Calculated properties

Calculations on As<sub>3</sub>GaSb<sub>4</sub>Se<sub>4</sub>Te<sub>8</sub> (No. 6) with PET-OMAD-S+D3(BJ) (machine-learned potential) yield an average volume per atom of 25.7 Å³ per atom.

With r2SCAN+D3(BJ), we obtain for Cl<sub>5</sub>La<sub>2</sub>Na<sub>2</sub>Sb (No. 139) a formation energy of -2.02 eV/atom.

With DSH, we obtain for C21H12OS2 (P2/c) a computed minimum direct band gap of 2.414 eV.

With r²SCAN, we obtain for CoIn<sub>2</sub> (No. 70) (under uniaxial strain of +1.5% in the [001] direction, other dimensions fixed) a strain energy of 2.093 meV atom⁻¹ and a uniaxial tensile stress (negative in compression) of 2.490 GPa.

Calculations on BaMgSi (P63/mmc) with GGA-PBEsol yield a formation energy of -0.33 eV/atom.

Calculations on Sr2HfIrO6 (C2/m) (P = 10 GPa) with WC yield a N(E) within ~0.2 eV of E<sub>F</sub> of 0.445 states/eV per atom, a near-E<sub>F</sub> spin polarization of -41.50 % and a max. atomic spin moment m<sub>s</sub> of 0.383 Bohr magnetons.

Calculations on Cd<sub>2</sub>Mn<sub>2</sub>SSe<sub>3</sub> (No. 1) (+2.4% uniaxial deformation along [001]) with AK13 yield an electron band mass of 0.37 mₑ.

With HSE06+D3, we obtain for SSb<sub>4</sub>SeTe<sub>4</sub> (No. 6) an electron band mass of 0.24 mₑ.

Calculations on AlMg<sub>2</sub>NaS<sub>3</sub>Se (No. 8) ((010) in-plane biaxial strain of -1%) with mTASK (remark: doubtful) yield a m<sub>h</sub>* (harmonic average over directions) of 2.265 mₑ.

Calculations on L12 FeNi<sub>3</sub> (No. 221) ((111) in-plane biaxial strain of +4.5%) with PBEsol+DMFT yield a max. long-lived d moment (PM state) of 2.655 Bohr magnetons and a maximum instantaneous local moment of a d shell of 2.835 Bohr magnetons.

Calculations on As<sub>3</sub>GaIn<sub>4</sub>N<sub>2</sub> (No. 8) with r²SCAN yield an average volume per atom of 21.3 Å³ per atom.

With rev-vdW-DF2, we obtain for Be<sub>2</sub>Br<sub>3</sub>I (No. 8) an average volume per atom of 28.5 Å³ per atom.